Simulation summary

Q: What does HSE06@PBE give for Sn3GeO8 (Immm) (+1.5% biaxial strain in the (100) plane)?
A: The theoretical smallest direct gap is 2.643 eV.

Task: estimate the PBEsol result for trigonal CdBe2N2 (P-3m1).
Answer: mean electron mass 0.22 m_e